Calculated properties

loss of one Br atom from adsorbed SiBr₃N(CH₃)₂ to the surface, forming SiBr₂N(CH₃)₂* and Br*, on Si-terminated NbSi₂(101̄2) was studied in r2SCAN+rVV10//rev-vdW-DF2 (remark: the same calculation in rev-vdW-DF2 missed its lab check), where its activation barrier relative to the adsorbed reactant equals 0.45 eV and its energy of the activated complex relative to the reactant in the gas phase equals -0.35 eV.
Within r2SCAN + T-matrix and Boltzmann transport, a vanadium-for-carbon substitution in 4H-SiC in P6₃mc, hexagonal (4H polytype, quasi-cubic (k) C site, neutral, 3 unpaired electrons, V relaxed off the site, like an interstitial beside a vacancy, averaged over directions) (remark: this method missed its lab check; leaves out scattering by the defect's spin or reorientation) is found to have a lattice heat conductivity for 1 × 10¹⁷ defects per cubic centimetre at 300 K of 427 W/mK, a κ_L at 300 K with 1 × 10¹⁸ defects/cm³ of 411 W/mK, a κ_lat(300 K) at a defect concentration of 1×10¹⁹ cm⁻³ of 324 W/mK and a lattice contribution to the thermal conductivity at 300 K with 1 × 10²⁰ defects per cm³ of 170 W/mK.
Within optB88-vdW//rev-vdW-DF2, the reaction of adsorbed RuCl₂(CO)₃ with adsorbed Si(CH₃)₃ to form adsorbed RuCl(CO)₃ and SiCl(CH₃)₃ on Ru(0001) (remark: this method puts whole depositions too far uphill) is found to have a reaction energy E_rxn, non-interacting separate adsorbates of 0.19 eV.
Within r2SCAN+rVV10, individual Mn atom on free-standing graphene with a pore-6 defect (six atoms of one ring removed) and 6 N substitutionals on the rim sites (where it lands, in a periodic sheet of 66 atoms) is found to have an electron work function at the surface on the atom's side of 3.95 eV.
Within r²SCAN, an O atom (bonded to 2 In and 2 Ga; 3.56 Å from the defect) at interstitial H (charge -1; as H on metal; nearest metals Zn at 1.6 Å, In at 2.3 Å, In at 2.6 Å, Ga at 3.4 Å and In at 3.6 Å) in amorphous In-Ga-Zn oxide (In:Ga:Zn = 2:2:1) (remark: such values missed their lab check; a learned potential made the glass; usually not the lowest form at this charge; the sign means little, as η is near 1) is found to have a ¹⁷O C_Q of -2.68 MHz and an EFG asymmetry parameter η of 0.98.
Within optB86b-vdW, a bilayer of PtSSe (S-Pt-Se from the bottom) on H-MoTe2 in AbA CbA stacking (sites lettered from the bottom, anions in capitals, strained to a common lattice) (remark: not checked against measurements; sensitive to the choice of valence shells) is found to have an energy relative to AbA BaC stacking of 0.33 meV per unit cell and a vdW gap d_vdW (atomic plane to atomic plane) of 2.987 angstrom.
An O atom (bonded to 1 In and 2 Ga; 2.56 Å from the defect) at an O vacancy (charge +2; the missing O was bonded to 1 In and 2 Ga; nearest metals Ga at 1.8 Å, Ga at 2.2 Å, In at 2.7 Å, Ga at 3.5 Å and Ga at 3.5 Å) in amorphous In-Ga oxide (In:Ga = 1:2) was studied in HSE06 on r2SCAN geometries (remark: such values missed their lab check; a learned potential made the glass; includes a lasting rearrangement of the glass), where its ¹⁷O C_Q equals 6.37 MHz.
A Clᵢ center in anatase TiO₂ was studied in r²SCAN, where its Bader charge on Cl for defect charge state q = +3 equals 0.84 e, its Bader charge on Cl for defect charge state q = +1 equals 0.11 e and its Bader charge on Cl for defect charge state q = -1 equals -0.59 e.
A Ptᵢ center in gallium arsenide GaAs was studied in r2SCAN with HSE06 band edges (remark: a lower state may be missing), where its ZPL of the conduction-band-to-defect transition (initial charge state +1) equals 1.16 eV.
Within harmonic transition-state theory on rev-vdW-DF2, the reaction CH2C(O)CHCCHC* → CCHCCHCO* + CH2* on Ir(111) (remark: this method missed its lab check on barriers) is found to have a decadic logarithm of the forward rate coefficient in s⁻¹ at 200 °C of 1.5, a decadic logarithm of the forward rate coefficient in s⁻¹ at 300 °C of 3.7, a decadic logarithm of the forward rate coefficient in s⁻¹ at 400 °C of 5.2 and a log10 k_b (s⁻¹ per site, unit coverages) at 300 °C of 3.8.
the loss of one H atom from adsorbed RhH(CO)₂ to the Al/Rh-terminated RhAl(110) surface, leaving Rh(CO)₂* and H* was studied in r2SCAN+rVV10//rev-vdW-DF2 (remark: this method puts whole depositions too far uphill), where its reaction energy E_rxn, non-interacting separate adsorbates equals -0.51 eV.
gas-phase negative ion formation via e⁻ + BH₂I → BH₂ + I⁻ was studied in r2SCAN-D4//ωB97X-D3(BJ) (remark: not checked against measurements), where its thermodynamic energy threshold E_thr at 0 K equals 0.63 eV.
CH₃CH₂CH₂CH₃(ads) on the mixed Si–Ti termination of C54-TiSi₂(131) (unit cell edges a < b < c) was studied in rev-vdW-DF2, where its adsorption-induced change in zero-point energy equals 0.01 eV, its total net Bader charge summed over the adsorbate atoms equals -0.08 e, its work-function difference between the surface with and without the adsorbate, one adsorbate per 1.11 nm² equals -0.70 eV and its harmonic ν_max of the adsorbate equals 3000 cm-1.
Within rev-vdW-DF2//r2SCAN+rVV10, V(NMe2)4 adsorbed on hydroxylated α-Al2O3(0001), with 15.3 bridging OH per nm² (coverage 0.73 per nm², intact) (remark: not checked against measurements) is found to have an E_ad (negative values indicate attraction to the surface) of -0.66 eV.
Within r²SCAN, B-doped wurtzite AlN with B on 25% of cation sites (stress-free, one quasi-random Al36B12N48 cell, uniform polarization reversal through the layered hexagonal structure) (remark: not checked against measurements) is found to have a polarization reversal barrier of 299.5 meV per formula unit and a ΔE(reversed − initial), same dopant site occupancy of -2.1 meV per formula unit.
Within r2SCAN ΔSCF on r2SCAN+rVV10 geometries, a surface Hf atom (bonded to 3 O and 3 F, and to O of the adsorbate; 2.5 Å below the adsorbate-free surface's top heavy atom) beside reacted acetic acid (split into C2H3O2 (on Hf) and H (on O)) on a-HfO₂ (6.7 F/nm²) (coverage 0.84 per nm²) (remark: its lab check passed, but had no case like this; one small patch, and a learned potential made the glass; the surface is metastable, as it has a lower form; its calibration, in a metal, may not carry over; other products may be lower; less sure for a transition metal in a compound) is found to have a Hf 4f7/2 core-electron binding energy (CEBE) from the adsorbate-free substrate's vacuum level on a scale anchored to one measured line of 22.88 eV.